First-principles data

## tetragonal AlIn$_{2}$Te$_{4}$(101) surface (#121), 17.0 Å film
PBEsol results
mean density of states in a window of roughly ±0.2 eV centred on E$_{F}$: 0.324 states/eV per atom

## tetragonal aluminum antimonide (#136)
MACE-MPA-0 (machine-learned potential) results
enthalpy of formation: -0.09 eV per atom
expt.: AlSb (zincblende, F-43m): formation enthalpy = -50.4 kJ/mol (298.15 K)

## GaTi$_{2}$C MAX phase
optB86b-vdW results
mean density of states in a window of roughly ±0.4 eV centred on E$_{F}$: 0.399 states/eV per atom

## Sr2Ca2Mg (I4/mmm)
PET-OMAD-S (machine-learned potential) results
enthalpy of formation: -0.01 eV per atom

## W$_{6}$V$_{5}$Ta, film, in (001) orientation,, about 13 Å thick ({110} on the underlying cubic axes), with Ti for the outermost V
PBEsol results
mean distance to the closest neighbouring atom: 2.643 Å
z$_{max}$ − z$_{min}$ of the atomic positions: 11.00 Å
nearest-neighbour distance from a substitution site to the rest of the slab: 2.646 Å

## tetragonal AlFe$_{2}$ (#139)
PET-OMat-S (machine-learned potential) results
remark: without LO-TO splitting
ω$_{max}$(Γ): 330 cm-1

## tetragonal Ni$_{4}$Rh(101) surface (#87), 9.0 Å film
r²SCAN+rVV10 results
WF: 4.67 eV

## monoclinic tungsten trioxide (#14), Re on the W site (site 1 of 2), 1 in 8
HSE06 results
remark: doubtful: it includes the strain energy of another functional's geometry
ΔE$_{sub}$: 2.95 eV

## monoclinic GaIn$_{2}$Sb$_{3}$ (#4), Al on the Ga site, 1 in 4
BEEF-vdW results
remark: doubtful: it includes the strain energy of another functional's geometry
ΔE$_{sub}$: 0.00 eV

## zincblende cadmium sulfide (#216)
PBEsol results
isotropic aggregate V$_{P}$: 4.196 km/s
aggregate shear-wave velocity V$_{S}$: 1.896 km/s
elastic-constant Debye temperature T$_{D}$: 218.3 K
expt.: CdS (hexagonal, class 6mm, P63mc): transverse speed of sound = 1800 m/s (piezoelectrically stiffened shear mode v4D); CdS (wurtzite, P63mc): longitudinal speed of sound = 4.24 km/s, Debye temperature = 219 K (0 K)

## trigonal WTiP$_{2}$ (#164), Mo on the W site, 1 in 9
PBEsol results
mean density of states in a window of roughly ±0.4 eV centred on E$_{F}$: 0.447 states/eV per atom

## Mg3CuAl3Ge2 (P31m), Bi substituting for Ge, 1 in 6
LDA results
remark: doubtful: it includes the strain energy of another functional's geometry
ΔE$_{sub}$: 0.75 eV

## InCu, film, in (10-10) orientation,, about 11 Å thick, with Al for the outermost In
PBEsol results
mean distance to the closest neighbouring atom: 2.557 Å
z$_{max}$ − z$_{min}$ of the atomic positions: 8.850 Å
nearest-neighbour distance from a substitution site to the rest of the slab: 2.506 Å

## Zr2Ag3 (I4/mmm), (110) surface, 9.5 Å film
HSE03 results
mean density of states in a window of roughly ±0.2 eV centred on E$_{F}$: 0.639 states/eV per atom

## hexagonal Nb$_{6}$CN$_{5}$ (#187), P on the N site (site 2 of 3), 1 in 20
PBEsol results
ΔE$_{sub}$: 2.83 eV

## tetragonal W$_{3}$Si$_{4}$(100) surface (#139), 4.8 Å film
HSE06 results
remark: doubtful: it includes the strain energy of another functional's geometry
surface energy per unit area: 3.08 J m⁻²